Calculated properties

hexagonal lanthanum hafnium antimonide La3HfSb5 (space group P63/mcm, no. 193), r2SCAN-optimized geometry
functional: HSE
remark: without dispersion, so weakly bound layers or chains may lie too far apart
ballistic conductance per area (across the (0001) plane): 0.268 ×10¹⁵ S/m²
ballistic conductance per area (across the (10-10) plane): 0.105 ×10¹⁵ S/m²
ballistic conductance per area (across the (11-20) plane): 0.108 ×10¹⁵ S/m²
ballistic conductance per area (across the (10-11) plane): 0.238 ×10¹⁵ S/m²

KBi2 (space group Fd-3m), r2SCAN structure
functional: r2SCAN + SOC
remark: without dispersion, so weakly bound layers or chains may lie too far apart
ballistic conductance per area (across the (001) plane): 0.355 ×10¹⁵ S/m²
ballistic conductance per area (across the (110) plane): 0.360 ×10¹⁵ S/m²
ballistic conductance per area (across the (111) plane): 0.337 ×10¹⁵ S/m²

Sr4In2N (space group I41/amd), r2SCAN structure
functional: GGA-PBEsol
ballistic conductance per area (across the (001) plane): 0.0507 ×10¹⁵ S/m²
ballistic conductance per area (across the (100) plane): 0.221 ×10¹⁵ S/m²
ballistic conductance per area (across the (110) plane): 0.231 ×10¹⁵ S/m²
ballistic conductance per area (across the (101) plane): 0.219 ×10¹⁵ S/m²
ballistic conductance per area (across the (111) plane): 0.230 ×10¹⁵ S/m²

C49 TiSi2, geometry optimized at the r²SCAN level, axis convention a < c < b
functional: GGA-PBEsol
ballistic conductance per area (across the (111) plane): 0.376 ×10¹⁵ S/m²

bcc V
functional: HSE
remark: not checked against measurements; this method has a lower state, which isn't used
ballistic conductance per area (across the (001) plane): 2.16 ×10¹⁵ S/m²
ballistic conductance per area (across the (110) plane): 2.06 ×10¹⁵ S/m²
ballistic conductance per area (across the (111) plane): 2.06 ×10¹⁵ S/m²
ballistic conductance per area (mean over all planes): 2.09 ×10¹⁵ S/m²

tetragonal TaSiAs (space group P4/nmm, no. 129), r2SCAN-optimized geometry
functional: GGA-PBEsol
ballistic conductance per area (across the (001) plane): 0.244 ×10¹⁵ S/m²
ballistic conductance per area (across the (100) plane): 0.221 ×10¹⁵ S/m²
ballistic conductance per area (across the (110) plane): 0.218 ×10¹⁵ S/m²
ballistic conductance per area (across the (101) plane): 0.243 ×10¹⁵ S/m²
ballistic conductance per area (across the (111) plane): 0.235 ×10¹⁵ S/m²

cubic intermetallic ScNi2Ga (space group Fm-3m, no. 225)
functional: r2SCAN + SOC
remark: not checked against measurements
ballistic conductance per area (across the (001) plane): 0.756 ×10¹⁵ S/m²
ballistic conductance per area (across the (110) plane): 0.862 ×10¹⁵ S/m²
ballistic conductance per area (across the (111) plane): 0.931 ×10¹⁵ S/m²
ballistic conductance per area (mean over all planes): 0.856 ×10¹⁵ S/m²

CaCu5-type YCu5
functional: RPBE
remark: not checked against measurements
ballistic conductance per area (across the (0001) plane): 0.939 ×10¹⁵ S/m²
ballistic conductance per area (across the (10-10) plane): 0.573 ×10¹⁵ S/m²
ballistic conductance per area (across the (11-20) plane): 0.604 ×10¹⁵ S/m²
ballistic conductance per area (across the (10-11) plane): 0.849 ×10¹⁵ S/m²
ballistic conductance per area (mean over all planes): 0.748 ×10¹⁵ S/m²

Li2PdH2 (space group I4/mmm), r2SCAN structure
functional: r²SCAN
ballistic conductance per area (across the (001) plane): 0.0562 ×10¹⁵ S/m²
ballistic conductance per area (across the (100) plane): 0.252 ×10¹⁵ S/m²
ballistic conductance per area (across the (110) plane): 0.251 ×10¹⁵ S/m²
ballistic conductance per area (across the (101) plane): 0.241 ×10¹⁵ S/m²
ballistic conductance per area (across the (111) plane): 0.247 ×10¹⁵ S/m²

orthorhombic tantalum ruthenium boride TaRuB (space group Pmma, no. 51), relaxed using the r2SCAN functional, b the shortest axis and a the longest
functional: GGA-PBEsol
ballistic conductance per area (across the (111) plane): 0.788 ×10¹⁵ S/m²

orthorhombic intermetallic SrCd2 (space group Imma, no. 74), r2SCAN-optimized geometry with lattice parameters a < b < c
functional: GGA-PBEsol
ballistic conductance per area (across the (001) plane): 0.380 ×10¹⁵ S/m²
ballistic conductance per area (across the (100) plane): 0.399 ×10¹⁵ S/m²
ballistic conductance per area (across the (010) plane): 0.374 ×10¹⁵ S/m²
ballistic conductance per area (across the (110) plane): 0.393 ×10¹⁵ S/m²
ballistic conductance per area (across the (101) plane): 0.397 ×10¹⁵ S/m²
ballistic conductance per area (across the (011) plane): 0.379 ×10¹⁵ S/m²

orthorhombic tantalum nickel germanide TaNiGe (space group Pnma, no. 62), r²SCAN geometry, b < a < c setting
functional: GGA-PBEsol
ballistic conductance per area (across the (111) plane): 0.376 ×10¹⁵ S/m²